DFT results

At the MVS level, the Bi_Nb defect in NbSe4 (C2/c) (1 in 6) shows a N(E) within ~0.4 eV of E_F of 0.227 states/eV per atom. According to TASK, the Zr_Ta defect (site 2 of 2) in C4HfNbTa2 (Pmm2) (1 in 8) has a N(E) within ~0.4 eV of E_F of 0.284 states/eV per atom. At the vdW-DF2 level, Cu7Si (Immm) shows a N(E) within ~0.4 eV of E_F of 0.267 states/eV per atom. At the r2SCAN-L level, the neutral N_i defect in Ag4Cu (C2/m) (30-atom cell) shows a N(E) within ~0.4 eV of E_F of 0.268 states/eV per atom. According to PBEsol, Co2Cu8Ni3Pt (C2) has a N(E) within ~0.4 eV of E_F of 0.923 states/eV per atom, a spin polarization around the Fermi energy of -47.52 %, a highest spin moment of any atom of 1.703 μB and a CoPt2Cu4–CoNi2Cu4 mixing energy (Immm endmembers as reference) of 1.454 meV per atom. According to r2SCAN, Ge substituting for Bi in Ba3BiO (Pm-3m) (1 in 8) (remark: doubtful) has a N(E) within ~0.4 eV of E_F of 0.568 states/eV per atom. According to HSE06, vanadium at the Mo position (next to 8 W) in Mo4TaW3 (Pmmm) (1 in 16) has a N(E) within ~0.4 eV of E_F of 0.370 states/eV per atom. According to r2SCAN, Cl substituting for O in Ag5Pb2O6 (P-31m) (1 in 12) has a N(E) within ~0.4 eV of E_F of 0.082 states/eV per atom. At the r2SCAN+rVV10 level, CrMn4O8 (C2/m) (remark: not the ground state) shows a N(E) within ~0.4 eV of E_F of 0.207 states/eV per atom, a spin polarization around the Fermi energy of 6.55 % and a highest spin moment of any atom of 4.191 μB. According to r2SCAN, the neutral V_Al defect (site 1 of 9) in Al9NiPt5 (P3m1) (45-atom cell) has a N(E) within ~0.4 eV of E_F of 0.228 states/eV per atom. At the r2SCAN+SOC level, the Y_V defect in D022 Al3V (1 in 9) shows a N(E) within ~0.4 eV of E_F of 0.287 states/eV per atom. According to vdW-DF, GaNi2Pt (I-4m2) has a N(E) within ~0.4 eV of E_F of 1.173 states/eV per atom. At the PBEsol level, the Si_Mn defect in Heusler Co2GaMn (1 in 8) shows a N(E) within ~0.4 eV of E_F of 0.653 states/eV per atom, a spin polarization around the Fermi energy of 57.39 %, a cell spin magnetic moment of 29.59 μB and a highest spin moment of any atom of 2.739 μB. According to PBEsol, the Cu_Al defect in AlB2 (P6/mmm) (1 in 18) has a N(E) within ~0.4 eV of E_F of 0.113 states/eV per atom. According to HSE06, the Bi_As defect (4-fold site) in As3Ca2MgRh4 (P-4m2) (1 in 12) has a N(E) within ~0.4 eV of E_F of 0.332 states/eV per atom. At the r2SCAN level, CoIr4 (C2/m) shows a N(E) within ~0.4 eV of E_F of 0.904 states/eV per atom, a spin polarization around the Fermi energy of -11.95 % and a highest spin moment of any atom of 1.985 μB. According to HSE06, Co4NbPt (F-43m) has a N(E) within ~0.4 eV of E_F of 0.572 states/eV per atom, a spin polarization around the Fermi energy of -65.76 % and a highest spin moment of any atom of 2.138 μB. At the PBEsol level, IrRu5V2 (Amm2) shows a N(E) within ~0.4 eV of E_F of 1.123 states/eV per atom. At the r2SCAN+rVV10 level, the neutral N_i defect in CoMg (Fd-3m) (24-atom cell) shows a N(E) within ~0.4 eV of E_F of 0.579 states/eV per atom, a spin polarization around the Fermi energy of -42.40 % and a highest spin moment of any atom of 1.911 μB. At the PBEsol level, a neutral Ti vacancy (site 2 of 3) in Ti3MoNi4Si4 (Pm) (24-atom cell) shows a N(E) within ~0.4 eV of E_F of 0.581 states/eV per atom. At the r2SCAN level, a neutral Zn-on-Ag antisite (next to 9 Ag and 3 Au) in Au3Ag7Zn (P3) (33-atom cell) (remark: doubtful) shows a N(E) within ~0.4 eV of E_F of 0.251 states/eV per atom. At the r2SCAN level, Au4In3Sn3Sb2 (Cm) shows a N(E) within ~0.4 eV of E_F of 0.389 states/eV per atom. At the PBEsol level, the neutral Ca_Cd defect in CaCdPd (Pnma) (24-atom cell) shows a N(E) within ~0.4 eV of E_F of 0.430 states/eV per atom. At the PBEsol level, the neutral C_i defect in Al2Fe5 (R-3m) (28-atom cell) shows a N(E) within ~0.4 eV of E_F of 0.732 states/eV per atom, a spin polarization around the Fermi energy of -14.62 %, a cell spin magnetic moment of 37.63 μB and a highest spin moment of any atom of 2.403 μB. According to r2SCAN, a neutral Ni-on-Fe antisite in FeCoNiAl (F-43m) (32-atom cell) has a N(E) within ~0.4 eV of E_F of 0.577 states/eV per atom, a spin polarization around the Fermi energy of -49.02 %, a cell spin magnetic moment of 39.26 μB and a highest spin moment of any atom of 3.187 μB. At the PBEsol+SOC level, HgPo (Fm-3m) shows a N(E) within ~0.4 eV of E_F of 0.528 states/eV per atom. At the PBEsol level, CNP2Ti4 (P-3m1) shows a N(E) within ~0.4 eV of E_F of 0.439 states/eV per atom. According to HISS, CoGaGe (Pnma) has a N(E) within ~0.4 eV of E_F of 0.402 states/eV per atom. According to r2SCAN, a neutral Mg vacancy in MgMnSi (P4/nmm) (24-atom cell) has a N(E) within ~0.4 eV of E_F of 0.519 states/eV per atom, a spin polarization around the Fermi energy of -14.40 %, a cell spin magnetic moment of 20.15 μB and a highest spin moment of any atom of 2.775 μB. According to TM, the As_Si defect (8-fold site) in LaRh6Si4 (P-6m2) (1 in 12) has a N(E) within ~0.4 eV of E_F of 0.376 states/eV per atom. According to PBEsol, Cr3SiZr2 (P63/mmc) has a N(E) within ~0.4 eV of E_F of 0.875 states/eV per atom. According to PBEsol, Co3Hf2NiSi4 (P-4m2) has a N(E) within ~0.4 eV of E_F of 0.586 states/eV per atom, a spin polarization around the Fermi energy of 0.68 % and a highest spin moment of any atom of 0.343 μB.